- cubic ZrNbW4 (space group F-43m, No. 216), Ta atom occupying a Zr lattice site, 1 out of 4: PET-MAD-S 1.6 (machine-learned potential) substitution energy E_sub 0.26 eV
- trigonal Mg2SiO4 (space group P-3m1, No. 164), Ru atom occupying a Mg lattice site (site 1 of 2), 1 out of 8: LAK (remark: doubtful: it includes the strain energy of another functional's geometry) substitution energy E_sub 5.25 eV
- monoclinic Cs2AgNbSe4 (space group C2/c, No. 15), I atom occupying a Se lattice site, 1 out of 16: r2SCAN substitution energy E_sub 0.91 eV
- cubic Cs2KNiF6 (space group Fm-3m, No. 225), Sr atom occupying a Cs lattice site, 1 out of 8: r2SCAN+rVV10 (remark: doubtful) substitution energy E_sub -4.35 eV